At the PET-MAD-S 1.6+D3(BJ) (machine-learned potential) level, 1T-HfSe2 (space group P-3m1) (uniaxial strain ε = -0.8% along [11-20]) shows an energy difference ΔE with respect to the unstrained lattice of 0.583 meV/atom and a tension-positive uniaxial stress of -0.923 GPa.
At the HSE06@PBE level, Mg3HgO4 (space group Cmmm) (-1.5% biaxial strain parallel to (100)) shows a calculated lowest direct band-gap energy E_dir of 2.507 eV.
At the DFT (PBEsol) level, Sr2ZrTiO6 (space group Amm2) (pressurized to 4 GPa) shows a distance from zirconium to the furthest atom in its first coordination sphere of 2.070 Å and a relative volume variation of -2.611 %.
According to r2SCAN meta-GGA, Sc2InAl3Mg3O12 (space group Cm) (+1% biaxial strain parallel to (001)) has a distance from oxygen to the furthest atom in its first coordination sphere of 2.194 Å and a (001) out-of-plane strain of -0.864 %.
At the PET-OMat-S+D3(BJ) (machine-learned potential) level, orthorhombic SiSe2 (+1.5% biaxial strain parallel to (100)) shows an energy difference ΔE with respect to the unstrained lattice of 2.160 meV/atom and a half-trace of the in-plane stress tensor (compression negative) of 0.804 GPa.
At the DFT (PBE) level, La3FeO6 (space group P3m1) shows a ρ of 6.253 g/cm³, a mean nearest-neighbour distance of 2.289 Å, a cell parameter a of 3.866 Å, a lattice parameter c of 11.67 Å and a mean bond length between the Fe site and its 4 nearest neighbours of 2.154 Å.
At the SCAN level, ScFePd (space group Imma) shows a magnetic moment per atom of 0.83 μ_B/atom.
At the LAK level, Ru2Co (space group P-3m1) shows a magnetic moment per atom of 1.06 μ_B/atom.